Calculated properties

| formula | theory | remark | trap level E_t − E_v (2+/+) [eV] | trap depth E_c − E_t (2+/+) [eV] | ε(+2/+1) − E_vac [eV] | trap level E_t − E_v (+/0) [eV] | trap depth E_c − E_t (+/0) [eV] | ε(+1/0) − E_vac [eV] |
|---|---|---|---|---|---|---|---|---|
| an adatom of Si on free-standing monolayer 2H-MoS2 | dielectric-dependent range-separated hybrid r2SCAN | such values missed their lab check | 0.72 | 2.04 | -5.94 | 1.43 | 1.33 | -5.23 |